A neutral zinc self-interstitial in ZnNi2Se4 (I4_1/amd, no. 141) (pure-element reservoirs, 28-atom supercell) was studied in LDA (remark: doubtful: it includes the strain energy of another functional's geometry), where its formation energy E_f equals -0.37 eV.